| Compound | System | Method | Remark | Result |
|---|---|---|---|---|
| freestanding GaN thin film with (0001) orientation and 6 cation layers derived from the wurtzite structure (P63mc) | 2×2 supercell, 4 Cl⁻ adsorbed on the positive surface and as many H⁺ on the negative surface per 35 Å² cell | r2SCAN+rVV10 | not checked against measurements; the relaxation didn't fully converge | cation sublattice layer spacing L1–L2 (L1 at the positive face of the polarization P) 2.601 Å; cation sublattice layer spacing L2–L3 (L1 at the positive face of the polarization P) 2.605 Å; cation sublattice layer spacing L3–L4 (L1 at the positive face of the polarization P) 2.606 Å; cation sublattice layer spacing L4–L5 (L1 at the positive face of the polarization P) 2.607 Å; cation sublattice layer spacing L5–L6 (L1 at the positive face of the polarization P) 2.614 Å |
| free-standing rhombohedral (R3) HfO₂(111) slab with 5 cation layers | indexed on a 5.1 × 5.1 × 5.1 Å cell, with 2 × (O replaced by 2 F) on each face per 44 Å² cell, faces named by its polarization as cut | r2SCAN+rVV10 | not checked against measurements; the film left that phase as it relaxed, and what it became depends on the search | cation sublattice layer spacing L1–L2 (L1 at the positive face of the polarization P) 3.126 Å; cation sublattice layer spacing L2–L3 (L1 at the positive face of the polarization P) 3.122 Å; cation sublattice layer spacing L3–L4 (L1 at the positive face of the polarization P) 3.123 Å; cation sublattice layer spacing L4–L5 (L1 at the positive face of the polarization P) 3.126 Å |